La2RhIrB2N2 (space group P-4m2, no. 115)
functional: r2SCAN meta-GGA
density of states at the Fermi level with spin-orbit coupling: 0.20 per eV per atom
cohesion energy calculated with SO coupling: 6.41 eV/atom

Ce2Ru2Pb (space group Cmmm)
functional: r2SCAN meta-GGA
density of states at the Fermi level with spin-orbit coupling: 0.69 per eV per atom

Sr3Pt4Ga2 (space group C2/m, no. 12)
functional: r2SCAN meta-GGA
density of states at the Fermi level with spin-orbit coupling: 0.36 per eV per atom

CaFeSn3 (space group I4mm, no. 107)
functional: r2SCAN meta-GGA
density of states at the Fermi level with spin-orbit coupling: 0.51 per eV per atom

Ba2PdSbO6 (space group Fm-3m, no. 225)
functional: r2SCAN meta-GGA
density of states at the Fermi level with spin-orbit coupling: 0.13 per eV per atom

Ni3Ir (space group Pmm2, no. 25)
functional: r2SCAN meta-GGA
density of states at the Fermi level with spin-orbit coupling: 1.44 per eV per atom
cohesion energy calculated with SO coupling: 4.98 eV/atom

Sr3Zn2Bi4 (space group C2/m, no. 12)
functional: r2SCAN+rVV10
density of states at the Fermi level with spin-orbit coupling: 0.15 per eV per atom

MgPd4Sb (space group C2/m, no. 12)
functional: r2SCAN meta-GGA
density of states at the Fermi level with spin-orbit coupling: 0.44 per eV per atom

La2Pd3GaSn4 (space group P-4m2, no. 115)
functional: r2SCAN meta-GGA
density of states at the Fermi level with spin-orbit coupling: 0.38 per eV per atom

ordered Hf0.5Zr1.5N (space group P-3m1, no. 164)
functional: r2SCAN meta-GGA
density of states at the Fermi level with spin-orbit coupling: 0.70 per eV per atom
cohesion energy calculated with SO coupling: 6.74 eV/atom

Y2Ta4Zn3C3 (space group C2/c, no. 15)
functional: r2SCAN meta-GGA
density of states at the Fermi level with spin-orbit coupling: 0.40 per eV per atom
cohesion energy calculated with SO coupling: 6.02 eV/atom

Pd2Ag4Au3 (space group C2/m)
functional: r2SCAN meta-GGA
density of states at the Fermi level with spin-orbit coupling: 0.28 per eV per atom

Y3RhIr2 (space group Cmmm)
functional: r2SCAN meta-GGA
density of states at the Fermi level with spin-orbit coupling: 0.33 per eV per atom
cohesion energy calculated with SO coupling: 5.90 eV/atom

Pd5AgAu12 (space group C2/m, no. 12)
functional: r2SCAN meta-GGA
density of states at the Fermi level with spin-orbit coupling: 0.31 per eV per atom

Ti8IrPd3 (space group P4/mmm, no. 123)
functional: r2SCAN meta-GGA
density of states at the Fermi level with spin-orbit coupling: 0.57 per eV per atom

YSnTe3 (space group C2/m, no. 12)
functional: r2SCAN+rVV10
density of states at the Fermi level with spin-orbit coupling: 0.07 per eV per atom

Ba2RhIr3Sn4 (space group P-4m2, no. 115)
functional: r2SCAN meta-GGA
density of states at the Fermi level with spin-orbit coupling: 0.62 per eV per atom

Cu6ZnSn (space group P-6m2, no. 187)
functional: r2SCAN meta-GGA
density of states at the Fermi level with spin-orbit coupling: 0.31 per eV per atom

YPd4Au3 (space group Pmma)
functional: r2SCAN meta-GGA
density of states at the Fermi level with spin-orbit coupling: 0.32 per eV per atom

EuAuSn (space group Imm2, no. 44)
functional: r2SCAN meta-GGA
density of states at the Fermi level with spin-orbit coupling: 0.91 per eV per atom

NiPdPt2 (space group R-3m)
functional: r2SCAN meta-GGA
density of states at the Fermi level with spin-orbit coupling: 0.60 per eV per atom

Ca8RhAu2 (space group C2/m, no. 12)
functional: r2SCAN meta-GGA
density of states at the Fermi level with spin-orbit coupling: 0.69 per eV per atom

Ca3PdAu (space group P2_1/c, no. 14)
functional: r2SCAN meta-GGA
density of states at the Fermi level with spin-orbit coupling: 0.52 per eV per atom

ScCu4Sn (space group F-43m, no. 216)
functional: r2SCAN meta-GGA
density of states at the Fermi level with spin-orbit coupling: 0.64 per eV per atom